First-principles data

reaction Al(EtCp)I* → AlI* + (EtCp)* on Al/Ir-terminated IrAl(110) | rev-vdW-DF2 (remark: this method missed its lab check) | transition-state energy relative to the adsorbed reactant: 0.27 eV
elementary step hfac* → CF3C(O)CC(CF3)O* + H* over Cu(111), hfac: hexafluoroacetylacetonate | r²SCAN+rVV10//rev-vdW-DF2 (remark: the same calculation in rev-vdW-DF2 missed its lab check) | transition-state energy relative to the adsorbed reactant: 1.15 eV
the reaction CH2CCHC* → CH2CCC* + H* on Co/Si-terminated CoSi(100) | optB88-vdW//rev-vdW-DF2 (remark: the same calculation in rev-vdW-DF2 missed its lab check) | transition-state energy relative to the adsorbed reactant: 1.24 eV
loss of one H atom from adsorbed Ti(NH)I3 to the N/Ti-terminated TiN(100) surface, leaving TiNI3* and H* | r²SCAN+rVV10//rev-vdW-DF2 (remark: the same calculation in rev-vdW-DF2 missed its lab check) | transition-state energy relative to the adsorbed reactant: 1.58 eV